First-principles data

MnAu2Zn (P4/mmm); DFT (r2SCAN); largest spin moment within a sphere 4.15 μB
VSnCuS₄ (#74); DFT (r2SCAN); largest spin moment within a sphere 1.72 μB; best other order less best altermagnet -15 meV per magnetic atom
MnTi₈Si₂ (#71); DFT (r2SCAN); largest spin moment within a sphere 0.74 μB
TcCaO₄ (#88); DFT (r2SCAN); largest spin moment within a sphere 0.41 μB
Zn₉Co₂La₃ (#71); DFT (r2SCAN); largest spin moment within a sphere 1.73 μB
TiCaSb (#129); DFT (r2SCAN); largest spin moment within a sphere 1.11 μB
MgFeO₅P (#9); r2SCAN+U; largest spin moment within a sphere 3.87 μB; best other order less best altermagnet -1.3 meV per magnetic atom
Pt₉Pd₂Fe (#123); DFT (r2SCAN); largest spin moment within a sphere 3.57 μB
Fe₃La₂CaO₉ (#62); r2SCAN+U; largest spin moment within a sphere 3.90 μB; mean spin splitting in the top 1 eV of filled states 0.016 eV; mean spin splitting in the bottom 1 eV of empty states 0.004 eV; best other order less best altermagnet 10 meV per magnetic atom
FeLa₂Si (#160); r2SCAN+rVV10; largest spin moment within a sphere 2.40 μB
VZrO₄ (#14); r2SCAN+U; largest spin moment within a sphere 0.83 μB; best other order less best altermagnet -15 meV per magnetic atom
Na3TcCl7 (Cm); r2SCAN+rVV10; largest spin moment within a sphere 2.06 μB
Y3Ag4 (I4/mmm); DFT (r2SCAN); largest spin moment within a sphere 0.26 μB
Ni₂Mg₃Gd₂ (#65); DFT (r2SCAN); largest spin moment within a sphere 7.09 μB
RbCoAsO4 (R-3); r2SCAN+U; largest spin moment within a sphere 2.62 μB
VPdF₆ (#2); r2SCAN+U; largest spin moment within a sphere 1.41 μB